Simulation summary

Crystal & System & Functional & Remark & Result \\
\hline
reaction Ru(cyclo[C(CHCH3)CHCHCHCH])(dmpd)* → Ru(dmpd)* + cyclo[C(CHCH3)CHCHCHCH]* on Ru(10-11) & dmpd: 2,4-dimethylpentadienyl & RPBE//rev-vdW-DF2 & close to its periodic image, so may depend on the cell's size; the barrier may be too low, as DFT didn't follow the whole path; the saddle is mainly another motion than the bond's breaking & activation energy (E$_a$) relative to the adsorbed reactant state 0.41 eV \\
the reaction Hf(NH2)I2* → Hf(HI)(NH)I* on Hf/N-terminated HfN(100) & - & optB88-vdW//rev-vdW-DF2 & the same calculation in rev-vdW-DF2 missed its lab check; the program warned about an electronic state & activation energy (E$_a$) relative to the adsorbed reactant state 2.30 eV \\
the reaction CH2C* → CHC* + H* on Mo(111) & - & RPBE//rev-vdW-DF2 & - & activation energy (E$_a$) relative to the adsorbed reactant state 0.51 eV \\
reaction cyclo[CH2CH2CH2CH2CH]* → cyclo[CH2CH2CH2CHCH]* + H* on Al-terminated γ-TiAl(110) & - & r2SCAN+rVV10//rev-vdW-DF2 & the same calculation in rev-vdW-DF2 missed its lab check; the slab's lower magnetic state isn't used & activation energy (E$_a$) relative to the adsorbed reactant state 0.83 eV \\
SiH$_3$SiH$_2$SiH$_2$* → SiH$_2$SiH$_2$* + SiH$_3$* on Si-terminated C54-TiSi$_2$(111) & - & optB88-vdW//rev-vdW-DF2 & the same calculation in rev-vdW-DF2 missed its lab check & activation energy (E$_a$) relative to the adsorbed reactant state 0.52 eV \\
fragmentation of adsorbed SiH$_3$CH$_2$CHCH$_2$ into CH$_2$CHCH$_2$ and SiH$_3$ adspecies on Si-terminated NiSi$_2$(111) & - & optB88-vdW//rev-vdW-DF2 & the same calculation in rev-vdW-DF2 missed its lab check & activation energy (E$_a$) relative to the adsorbed reactant state 1.16 eV; E$_{TS}$ relative to the gas-phase reactant 0.04 eV \\
surface reaction HCOO_ads → HCO_ads + O_ads on single-crystal Ir(111) & - & RPBE//rev-vdW-DF2 & - & activation energy (E$_a$) relative to the adsorbed reactant state 1.63 eV \\
Rh(CO)$_2$* → Rh(CO)* + CO* on Rh(111) & - & optB88-vdW//rev-vdW-DF2 & the same calculation in rev-vdW-DF2 missed its lab check & activation energy (E$_a$) relative to the adsorbed reactant state 0.24 eV \\
the reaction Ti(NH2)(HF)F2* → Ti(NH2)F2* + HF* on N/Ti-terminated TiN(100) & - & rev-vdW-DF2 & this method missed its lab check; freeing the products takes more than this barrier; a reactant or product has no intact minimum & activation energy (E$_a$) relative to the adsorbed reactant state 0.30 eV \\
H loss from SiH$_2$N(CH$_3$)$_2$* to give SiHN(CH$_3$)$_2$* and H* on the Si-terminated (210) facet of TiSi (axis convention b < c < a) & - & optB88-vdW//rev-vdW-DF2 & the same calculation in rev-vdW-DF2 missed its lab check & activation energy (E$_a$) relative to the adsorbed reactant state 0.34 eV \\
CCHCCHC* → CCHC* + CHC* on Co(0001) & - & r2SCAN+rVV10//rev-vdW-DF2 & the same calculation in rev-vdW-DF2 missed its lab check; its magnetic state may differ from rev-vdW-DF2's; the barrier may be too low, as DFT didn't follow the whole path & activation energy (E$_a$) relative to the adsorbed reactant state 1.17 eV \\
Al(N(CH$_3$)$_2$)* → Al* + N(CH$_3$)$_2$* on Al/Ir-terminated IrAl(110) & - & optB88-vdW//rev-vdW-DF2 & the same calculation in rev-vdW-DF2 missed its lab check & activation energy (E$_a$) relative to the adsorbed reactant state 1.33 eV \\
elementary step Mo(NH)(OH)* → Mo(H$_2$O)N* on β-Mo$_2$N(001) with Mo/N termination & - & r2SCAN+rVV10//rev-vdW-DF2 & the same calculation in rev-vdW-DF2 missed its lab check & activation energy (E$_a$) relative to the adsorbed reactant state 2.42 eV \\
the reaction CH3O* → CH3* + O* on Si-terminated ZrSi2(021) (axes c < a < b) & - & optB88-vdW//rev-vdW-DF2 & the same calculation in rev-vdW-DF2 missed its lab check & activation energy (E$_a$) relative to the adsorbed reactant state 1.49 eV \\
Ta(HF)(NH)F$_3$* decomposition to Ta(NH)F$_3$* and HF* over the N-terminated (10$\bar{1}$1) facet of epsilon-TaN & - & RPBE//rev-vdW-DF2 & a reactant or product has no intact minimum & activation energy (E$_a$) relative to the adsorbed reactant state 0.82 eV \\
CH$_3$N(CH)CH$_2$* → CH$_3$NCH$_2$* + CH* on Al/Rh-terminated RhAl(110) & - & optB88-vdW//rev-vdW-DF2 & the same calculation in rev-vdW-DF2 missed its lab check & activation energy (E$_a$) relative to the adsorbed reactant state 1.34 eV \\